transition-state theory on HSE06-D3(BJ)//r2SCAN+rVV10 gives the etch step (*O)3SiF + Cl2(g) → (*O)2SiClF + *OCl (Cl2 breaking the Si-O back bond) on amorphous SiO<sub>2</sub> with a surface OH density of 4.1 nm⁻² (attack on the 1.63 Å bond of the Si with pre-reaction bonds to F (1.59 Å) and O (1.60, 1.63, 1.63 Å), in a cell of 1.45 nm²) (remark: r2SCAN+rVV10 missed its lab check on barriers; a lower path may exist; a spin crossing wasn't calculated; its electronic state is in doubt; one patch of a glass that a learned potential made; one site of one small amorphous model; the reference surface relaxed to a lower form; the surface is metastable, as it has a lower form) a log10 of the reaction rate per free site in s⁻¹ from the gas phase at 1 Torr and 25 °C of -47.5, a log10 of the reaction rate per free site in s⁻¹ from the gas phase at 1 Torr and 250 °C of -25.8, a log10 of the reaction rate per free site in s⁻¹ from the gas phase at 1 Torr and 600 °C of -14.1, a log₁₀ of the surface reaction rate constant k (s⁻¹) from the adsorbed state at 25 °C of -44.5, a log₁₀ of the surface reaction rate constant k (s⁻¹) from the adsorbed state at 250 °C of -19.9 and a log₁₀ of the surface reaction rate constant k (s⁻¹) from the adsorbed state at 600 °C of -6.8.